Simulation summary

cubic ZrC in Fm-3m, in tension along [111], other stresses relaxed by r2SCAN => σ_true at 15% tensile strain 53.5 GPa
Ru in P6₃/mmc, ordered alloy formed by replacing 1 out of every 16 Ru atoms with In, neutral Ru15In cell of symmetry P-6m2, in tension along [0001], other stresses relaxed by PBEsol => σ_true at 15% tensile strain 32.6 GPa, σ_true at 17.5% tensile strain 31.4 GPa
cubic ZnS in F-43m, in tension along [111], other stresses relaxed by RPBE => σ_true at 12.5% tensile strain 8.47 GPa, σ_true at 15% tensile strain 6.68 GPa
hexagonal V₂AlC in P6₃/mmc, MAX-phase structure, in tension along [0001], other stresses relaxed by PBEsol => σ_true at 15% tensile strain 31.1 GPa, σ_true at 17.5% tensile strain 32.8 GPa, σ_true at 20% tensile strain 33.5 GPa, σ_true at 22.5% tensile strain 33.1 GPa, σ_true at 25% tensile strain 31.9 GPa